Calculated properties

At the harmonic transition-state theory on r2SCAN+rVV10//rev-vdW-DF2 level, MoOBr* → MoBr* + O* on Mo(110) (remark: the same calculation in rev-vdW-DF2 missed its lab check on barriers; further bonds break past the saddle) shows a log10 k_fwd (s⁻¹) at 200 °C of 9.1, a log10 k_fwd (s⁻¹) at 300 °C of 9.7, a log10 k_fwd (s⁻¹) at 400 °C of 10.1 and a log10 of the reverse rate constant in s⁻¹ at 300 °C, per site at unit coverages of 9.1.
According to harmonic transition-state theory on optB88-vdW//rev-vdW-DF2, the step in which adsorbed N(CH3)3 and adsorbed O react to give adsorbed CH3N(CH2)CH3 and adsorbed OH on Ru(0001) (remark: the same calculation in rev-vdW-DF2 missed its lab check on barriers) has a log10 of the forward rate constant in s⁻¹ at 200 °C, per site at unit coverages of -3.5, a log10 of the forward rate constant in s⁻¹ at 300 °C, per site at unit coverages of -0.7, a log10 of the forward rate constant in s⁻¹ at 400 °C, per site at unit coverages of 1.3 and a log10 of the reverse rate constant in s⁻¹ at 300 °C, per site at unit coverages of 2.8.